[HSE] S3 Se1 Zn4 (P-43m, cubic), Er replacing Zn (Er_Zn), an ordered alloy: minimum Er–S interatomic distance in charge state +1 = 2.57 Å, displacement of Er from the lattice site in charge state +1 = 0.06 Å